First-principles data

formula & symmetry & system & method & remark & result \\
\hline
tetragonal calcium squarate & I41/amd & +0.8% uniaxial strain along [100] & r2SCAN meta-GGA & doubtful & harmonic mean of the directional hole effective masses 3.143 mₑ \\
YScGa2N4 & R3m & on the lattice of YScIn2N4 & SCAN & doubtful: a control may not isolate what it is meant to, or may not be quite as described & computed direct gap E_g,dir 1.194 eV \\
In2AlN3 & P3m1 & - & DFT (PBEsol) & - & harmonic mean of the directional hole effective masses 0.221 mₑ \\
trigonal Cd8Se3Te5 & P3m1 & - & r2SCAN meta-GGA & - & formation energy -0.62 eV atom⁻¹ \\
tetragonal Nb2VW & P4/mmm & - & r2SCAN meta-GGA & - & density of states N(E) averaged over approximately E_F ± 0.2 eV 1.224 states/eV per atom; ⟨v_F⟩ 4.762 10⁵ m/s; Hill shear modulus 25.85 GPa; E_VRH 74.43 GPa; C11 298.6 GPa; C12 156.5 GPa \\
orthorhombic Hf2PdO & Cmcm & - & DFT (PBEsol) & - & formation energy -1.55 eV atom⁻¹ \\
orthorhombic CeFeGe2 & Cmcm & - & HSE06 hybrid DFT & - & volume per atom 17.6 A^3/atom \\
tetragonal Fe6GaGe & P4/mmm & +3% biaxial strain in the (001) plane & TM & - & density of states N(E) averaged over approximately E_F ± 0.2 eV 0.460 states/eV per atom; near-E_F spin polarization -49.23 %; largest single-site spin moment (m_max) 2.420 μ_B; E_strained − E_unstrained 10.85 meV atom⁻¹; half-trace of the in-plane stress tensor (compression negative) 4.143 GPa \\